Simulation summary

Calculations on monoclinic RhCo₂Cu₂Al₅ (C2/m) with r2SCAN yield a mean distance from the Rh site to its 10 nearest neighbours of 2.560 Å.